Calculated properties

At the optB88-vdW on rev-vdW-DF2 geometries level, an ordered monolayer of the carboxylic acid C13H23F3O2 (R-COOH → RCOO* + ½ H2, R = 12,12,12-trifluorododecyl) on bare (111)-oriented iridium surface (grafting density 4.49 molecules/nm², 2 per simulation cell) (remark: not checked against measurements; noisy by about 0.05 eV) shows a work function Φ of the uncoated substrate of 5.77 eV. At the BEEF-vdW on rev-vdW-DF2 geometries level, an ordered monolayer of the amine C18H39N (R-NH2 → RNH2*, R = octadecyl) on unmodified RuO$_2$ (110) surface (grafting density 3.4 molecules/nm², 2 per simulation cell) (remark: not checked against measurements; r2SCAN+rVV10's magnetism here may be an artefact) shows a work function Φ of the uncoated substrate of 5.79 eV. At the optB88-vdW on rev-vdW-DF2 geometries level, an ordered monolayer of the phosphonic acid C6H7O3P (R-PO(OH)2 → RPO3* + H2, R = phenyl) on bare (111)-oriented rhodium surface (grafting density 3.22 molecules/nm², 1 per simulation cell) (remark: not checked against measurements; noisy by about 0.05 eV) shows a work function Φ of the uncoated substrate of 5.47 eV. At the optB88-vdW on rev-vdW-DF2 geometries level, an ordered monolayer of the phosphonic acid C8H19O3P (R-PO(OH)2 → RPO3* + H2, R = octyl) on bare (111)-oriented silver surface (grafting density 4.63 molecules/nm², 1 per simulation cell) (remark: not checked against measurements; noisy by about 0.05 eV) shows a work function Φ of the uncoated substrate of 4.80 eV. At the BEEF-vdW on rev-vdW-DF2 geometries level, an ordered monolayer of the amine C6H7N (R-NH2 → RNH2*, R = phenyl) on bare θ-TaN(0001), ending in Ta (grafting density 3.36 molecules/nm², 1 per simulation cell) (remark: not checked against measurements) shows a work function Φ of the uncoated substrate of 5.25 eV.